First-principles data

1. GdNbO4 [C2/c], substitutional bromine impurity at the oxygen site (3-fold site), substitution level 1/16: PBEsol substitution energy 5.02 eV
2. Mg2LaAg [F-43m], neutral magnesium vacancy (next to 4 Ag and 4 Mg), 64-atom supercell, elemental reference states: PET-MAD-S 1.6 (machine-learned potential) formation energy 0.77 eV
3. RbRuF6 [R-3m], (11-20) surface, 3.9 Å film: HSE06 surface energy σ 0.08 J m-2
4. GaTaO4 [Pbcn], substitutional indium impurity at the gallium site, substitution level 1/8: r2SCAN a 4.509 Å, cell parameter along the b axis 11.68 Å, length of lattice vector c 4.882 Å, ⟨d_NN⟩ (dopant site, 6-fold coordination) 2.113 Å, relative change in volume per atom 1.587 %